[DFT (r2SCAN)] hexagonal CoAl6Ge2 (space group P-62m), P-62m atomic arrangement with 42% mixed pairs (remark: doubtful: a label or description may not fit the structure that was computed): relative energy vs. the P-62m ordering with 50% heteroatomic pairs = 162.4 meV/atom